compound  symmetry  method  remark  formation energy [eV per atom]
AlTa₂Se₂  R-3m, no. 166  LAK  doubtful: it includes the strain energy of another functional's geometry  -0.4
SnSSe  Pccm, no. 49  r2SCAN+D3(BJ)  -  -0.4
WYN₃  P2₁/m, no. 11  MS2  doubtful: it includes the strain energy of another functional's geometry  -1.0
MoCs₂I₆  P-3m1, no. 164  SOGGA11  doubtful: it includes the strain energy of another functional's geometry  -0.4
C₂₀H₁₀Br₈O₄  P-1, no. 2  HSE06+D3(BJ)  doubtful: it includes the strain energy of another functional's geometry  -0.1
In7Bi3As2Sb2  R3m  WC  doubtful: it includes the strain energy of another functional's geometry  0.0
Be₄ZnSeTe₄  Imm2, no. 44  r²SCAN  -  -0.5
Sn₂WNbTe₈  Pmm2, no. 25  rev-vdW-DF2  -  -0.1
Mg₃CdTe₄  Pmm2, no. 25  PBEsol  -  -0.7
A15 Nb₃Te  -  r²SCAN  -  -0.2
Zr₃PO  R-3, no. 148  HSE06  doubtful: it includes the strain energy of another functional's geometry  -1.6
Ni₂VZrSi₄  P4mm, no. 99  PET-OMat-S (machine-learned potential)  -  -0.6
CuNi₅  P-6m2, no. 187  HSE06  doubtful: it includes the strain energy of another functional's geometry  0.0
Al₅GaCo₆  Cmmm, no. 65  HSE06  -  -0.4
InNaAs  C2/m, no. 12  HSE06  doubtful: it includes the strain energy of another functional's geometry  -0.4
K7In5Sb4O16  P2  r²SCAN  -  -1.5